1. HfTiN [Cmmm], +2.4% uniaxial strain along [010]: r2SCAN+SOC D(E) averaged from about 0.2 eV below to about 0.2 eV above E<sub>F</sub> 0.434 states/eV per atom
2. CaMnFeP<sub>2</sub> [I-4m2], -2% biaxial strain in the (001) plane: DFT-PBEsol D(E) averaged from about 0.2 eV below to about 0.2 eV above E<sub>F</sub> 0.882 states/eV per atom, total energy per atom referenced to zero strain 9.937 meV/atom, average in-plane stress (tensile positive) -5.617 GPa
3. Ge<sub>2</sub>ZrNbO<sub>6</sub> [Amm2]: DFT-PBE D(E) averaged from about 0.2 eV below to about 0.2 eV above E<sub>F</sub> 0.340 states/eV per atom
4. Ti2Ni2GeSi3 [Pm], +1% biaxial strain in the (001) plane: DFT (r2SCAN) D(E) averaged from about 0.2 eV below to about 0.2 eV above E<sub>F</sub> 0.593 states/eV per atom
5. Ti<sub>2</sub>Sn [P6<sub>3</sub>/mmc], +1% biaxial strain in the (0001) plane, other dimensions held: TPSS (remark: doubtful) D(E) averaged from about 0.2 eV below to about 0.2 eV above E<sub>F</sub> 0.589 states/eV per atom
6. Mn2SbPSe6 [R3], +2.4% biaxial strain in the (0001) plane: optB88-vdW D(E) averaged from about 0.2 eV below to about 0.2 eV above E<sub>F</sub> 0.358 states/eV per atom, spin polarization ratio near the Fermi energy 99.87 %, highest spin magnetic moment among all atomic sites 4.026 Bohr magnetons
7. Ti4SiAl3 [Cmmm]: DFT (r2SCAN) D(E) averaged from about 0.2 eV below to about 0.2 eV above E<sub>F</sub> 0.679 states/eV per atom
8. HfNi2Si2 [I4/mmm], +2% uniaxial strain along [001]: DFT-PBEsol D(E) averaged from about 0.2 eV below to about 0.2 eV above E<sub>F</sub> 0.563 states/eV per atom, total energy per atom referenced to zero strain 2.661 meV/atom, uniaxial tensile stress (negative in compression) 3.446 GPa
9. NiCu2Sn [P-6m2], on the lattice of AgCu2Sn: DFT (r2SCAN) D(E) averaged from about 0.2 eV below to about 0.2 eV above E<sub>F</sub> 0.646 states/eV per atom, mean Fermi velocity ⟨v<sub>F</sub>⟩ 5.309 10⁵ m/s
10. AgCuPdSn [R3m], at 12 GPa: r2SCAN+SOC D(E) averaged from about 0.2 eV below to about 0.2 eV above E<sub>F</sub> 0.295 states/eV per atom
11. TiSnTe4 [P2/m], at 4 GPa: PBE+D3(BJ) D(E) averaged from about 0.2 eV below to about 0.2 eV above E<sub>F</sub> 0.525 states/eV per atom
12. Pt<sub>3</sub>NiSe<sub>4</sub> [R3m], on the lattice of Pt3NiTe4: rev-vdW-DF2 D(E) averaged from about 0.2 eV below to about 0.2 eV above E<sub>F</sub> 0.624 states/eV per atom
13. ThBiSe [P4/nmm], on the lattice of ThSbSe: DFT-PBEsol D(E) averaged from about 0.2 eV below to about 0.2 eV above E<sub>F</sub> 0.562 states/eV per atom
14. Ti<sub>2</sub>V<sub>2</sub>Si<sub>3</sub>Ge [Pm], -1.2% uniaxial strain along [100]: DFT-PBE D(E) averaged from about 0.2 eV below to about 0.2 eV above E<sub>F</sub> 0.720 states/eV per atom, total energy per atom referenced to zero strain 1.713 meV/atom, uniaxial tensile stress (negative in compression) -3.126 GPa
15. Co4GeSn [P-6m2], at 7.5 GPa: DFT (r2SCAN) D(E) averaged from about 0.2 eV below to about 0.2 eV above E<sub>F</sub> 0.990 states/eV per atom
16. In2GaB2P5 [R3m]: DFT-PBEsol D(E) averaged from about 0.2 eV below to about 0.2 eV above E<sub>F</sub> 0.068 states/eV per atom
17. In3GaP4 [Pmmm]: DFT-PBEsol D(E) averaged from about 0.2 eV below to about 0.2 eV above E<sub>F</sub> 0.361 states/eV per atom
18. Ga-I, +2% uniaxial strain along [010], other dimensions held: DFT-PBE D(E) averaged from about 0.2 eV below to about 0.2 eV above E<sub>F</sub> 0.212 states/eV per atom, mean Fermi velocity ⟨v<sub>F</sub>⟩ 7.930 10⁵ m/s
19. PtPd<sub>2</sub>NiSi<sub>4</sub> [Pm]: DFT (r2SCAN) D(E) averaged from about 0.2 eV below to about 0.2 eV above E<sub>F</sub> 0.264 states/eV per atom
20. Ta<sub>6</sub>NiZn [Pm-3]: DFT-PBE D(E) averaged from about 0.2 eV below to about 0.2 eV above E<sub>F</sub> 1.407 states/eV per atom
21. RhCuAl<sub>4</sub> [P4/mmm]: DFT-PBE (remark: doubtful: the k-mesh, or the interpolation on it, may be too coarse) D(E) averaged from about 0.2 eV below to about 0.2 eV above E<sub>F</sub> 0.470 states/eV per atom
22. NaLiSn<sub>4</sub>As<sub>4</sub> [P2/m], +1.6% biaxial strain in the (001) plane: PBE+D3 D(E) averaged from about 0.2 eV below to about 0.2 eV above E<sub>F</sub> 0.331 states/eV per atom
23. BaTl2 [P6/mmm]: DFT-PBEsol (remark: doubtful: it relaxed to a cell whose proportions differ from the given one's by over 8%) D(E) averaged from about 0.2 eV below to about 0.2 eV above E<sub>F</sub> 0.781 states/eV per atom, mean Fermi velocity ⟨v<sub>F</sub>⟩ 5.669 10⁵ m/s
24. Pd3Au2NiSn2 [Pmm2]: rVV10 D(E) averaged from about 0.2 eV below to about 0.2 eV above E<sub>F</sub> 0.484 states/eV per atom